First-principles data

r2SCAN meta-GGA run on HfTi4C2N3 in C2/m, (001) surface, 9.7 Å film finished: density of states within about 0.2 eV of the Fermi level = 0.354 states/eV per atom
PBEsol+D3 run on InGaAl4SbAs5 in Cm (remark: doubtful: it includes the strain energy of another functional's geometry) finished: energy of mixing from InGaAl4Sb6 and InGaAl4As6 in the Cm structure = 26.03 meV/atom
PET-OMat-S (machine-learned potential) run on uranium iron phosphide (UFe2P2) in I4/mmm, cobalt dopant on an iron site, 1 in 10 finished: substitution energy = 0.08 eV
HSE06 hybrid DFT run on cerium oxide (CeO) in Fm-3m, (001) surface, 9.8 Å film finished: calculated band gap = 0.00 eV
PBEsol+DMFT run on Ta4Cr3 in Cmmm, W substituting for Ta (15-fold site), 1 in 16 finished: largest lasting moment of a d shell in the paramagnet = 0.210 μB, largest instantaneous moment of a d shell = 1.988 μB
DFT (PBEsol) run on Ga6P5Sb in P3m1, neutral gallium vacancy (site 5 of 6), 48-atom cell (remark: doubtful: the moment doesn't fit the electron count, so bands are partly filled on this k-mesh) finished: net spin moment of the cell = 0.555 μB, largest spin moment on one atom = 0.049 μB
DFT (PBEsol) run on lanthanum ruthenium silicide (La2RuSi) in R3m, (11-20) surface, 6.3 Å film finished: surface energy = 1.07 J/m2
DFT (PBEsol) run on magnesium zinc oxide (Mg7ZnO8) in Pmmm, neutral magnesium vacancy (site 3 of 4), 32-atom cell finished: net spin moment of the cell = 2.003 μB, largest spin moment on one atom = 0.245 μB
r2SCAN meta-GGA run on scandium palladium aluminum silicide (Sc3PdAl3Si2) in P31m, tin dopant on a silicon site, 1 in 6 finished: substitution energy = 0.82 eV
r2SCAN meta-GGA run on La4Pt in I4/m finished: lattice constant a = 9.334 Å, lattice constant c = 3.786 Å
DFT (PBEsol) run on lanthanum platinum antimonide (LaPtSb) in P6_3mc, neutral antimony vacancy, 24-atom cell finished: density of states within about 0.4 eV of the Fermi level = 0.352 states/eV per atom
N12 run on V8Sn in I4/mmm, (101) surface, 8.6 Å film finished: work function = 3.35 eV
WC run on wurtzite GaN in P6_3mc, chlorine dopant on a nitrogen site, 5.56% Cl finished: net spin moment of the cell = 0.000 μB, largest spin moment on one atom = 0.000 μB
r2SCAN meta-GGA run on In5AlP4As2 in Pm, cadmium dopant on an aluminum site, 1 in 4 finished: lattice constant a = 5.920 Å, lattice constant b = 4.176 Å, lattice constant c = 12.54 Å, mean distance from the doped site to its 4 nearest neighbours = 2.589 Å, change in volume per atom = 0.821 %
DFT (PBEsol) run on BaCu2GeSe4 in P3_121, lead dopant on a copper site, 1 in 6 finished: substitution energy = 0.67 eV
DFT (PBEsol) run on Mg4CdTe5 in R3m, neutral Te vacancy (site 3 of 5), 30-atom cell, from the pure elements finished: defect formation energy = 3.47 eV
HSE06 hybrid DFT run on SnGeSi6 in Pmm2, indium dopant on a germanium site, 1 in 4 (remark: doubtful) finished: substitution energy = 1.24 eV
DFT (PBEsol) run on Fe2Co5Ge in Pbam, (100) surface, 4.9 Å film finished: surface energy = 2.61 J/m2
SevenNet-l3i5 (machine-learned potential) run on SrAu4Zn6 intermetallic in P-6m2, neutral zinc-on-gold antisite (8-fold site), 33-atom cell, from the pure elements finished: defect formation energy = 0.49 eV
r2SCAN+rVV10 run on Pd3NiSe6 in R3, Br substituting for Se (site 1 of 2), 1 in 24 (remark: doubtful) finished: density of states within about 0.4 eV of the Fermi level = 0.480 states/eV per atom
HSE06 hybrid DFT run on titanium tantalum niobium carbide (TiTa2NbC4) in I-4m2, (100) surface, 6.6 Å film (remark: doubtful) finished: work function = 3.34 eV
r2SCAN meta-GGA run on Zr3NbSi4C8 in Pm, neutral zirconium-on-silicon antisite (site 4 of 4), 32-atom cell finished: mean outward shift of the defect site's first shell of neighbours = 0.222 Å, largest shift of a host atom = 0.312 Å
r2SCAN meta-GGA run on Co2PdNi6 intermetallic in C2/m, (001) surface, 14.2 Å film finished: work function = 4.43 eV
r2SCAN+D3(BJ)+SOC run on HfAuZn4 intermetallic in P6/mmm, (11-20) surface, 4.3 Å film finished: density of states within about 0.2 eV of the Fermi level = 0.621 states/eV per atom